[ωB97M-V/SMD//B3LYP-D4] In–N oxidation by H2O2(aq) in InN modeled as the In(OH)2(H2O)-NH2 cluster, 3 additional explicit water molecules, 1 M etchant, stepwise oxidation (remark: this method missed its lab check; probably too high, as this functional overestimates saddles with a long O-O bond; includes the metal's uptake of water; the metal may hold too few waters): electronic energy of the second transition state relative to the separated reactants (In-O forms, N-O forms, In-N breaks and O-O breaks) = 75.5 kJ/mol